Simulation summary

Within hybrid DFT (HSE06), ZnWN2 (zinc tungsten nitride) (P63/mmc) ((10-10) in-plane biaxial strain of -2.25%) is found to have a calculated band-gap energy of 1.08 eV. Sc2InAl2N5 (scandium indium aluminum nitride) (R-3m) ((0001) in-plane biaxial strain of -2.4%) was studied in DFT-PBEsol, where its total energy per atom referenced to zero strain equals 20.88 meV atom⁻¹ and its mean in-plane stress (negative in compression) equals -13.83 GPa. ZnNbF6 (zinc niobium fluoride) (P312) was studied in DFT (LDA) (remark: without LO-TO splitting), where its highest Γ-point phonon frequency equals 625 1/cm. Al3InN4 (P-43m) was studied in DFT (r2SCAN), where its lattice thermal conductivity (κ_xx + κ_yy + κ_zz)/3 at 300 K equals 100.5 W/m·K and its average κ_L at 300 K (isotopically pure) equals 101.1 W/m·K. Within hybrid DFT (HSE06), ilmenite-type CuVO3 (R-3) is found to have a cell length a of 4.939 Å, a lattice constant c of 14.49 Å, a mass density of 5.289 g/cm3 and an average nearest-neighbor distance of 1.805 Å. Ba2CuO3 (barium copper oxide) (Immm) was studied in MACE-MPA-0 (machine-learned potential), where its frequency of the highest optical mode at Γ in the computed cell equals 441.0 1/cm. Within DFT-PBEsol, ZrTaGe2Si2 (C2/m) is found to have a formation energy per atom of -0.37 eV/atom. Within DFT (r2SCAN), Ga2TaNbO8 (gallium tantalum niobium oxide) (Cmmm) is found to have a harmonic average of the effective mass of holes over crystal directions of 1.745 mₑ. Within hybrid DFT (HSE06), intermetallic MnSnAl (P42/mmc) (cell parameters taken from MnGaAl) (remark: doubtful) is found to have a softest optical mode frequency at q = 0 (negative if unstable) of -419.1 1/cm. Within M06-2X, rhombohedral C3S (R3m) (+1% strain along [0001], no Poisson relaxation) is found to have a calculated minimum direct band gap of 7.076 eV. Within r2SCAN+rVV10, SnSi6C2Ge5 (R3m) is found to have a formation energy per atom of 0.26 eV/atom. Mg4CdO5 (magnesium cadmium oxide) (I4/m) was studied in DFT (r2SCAN), where its softest optical mode frequency at q = 0 (negative if unstable) equals 172.2 1/cm, its lattice thermal conductivity (κ_xx + κ_yy + κ_zz)/3 at 300 K equals 9.084 W/m·K, its in-plane (⊥ c) lattice thermal conductivity at 300 K equals 8.644 W/m·K, its κ_L along the c axis at 300 K equals 9.965 W/m·K and its average κ_L at 300 K (isotopically pure) equals 9.249 W/m·K.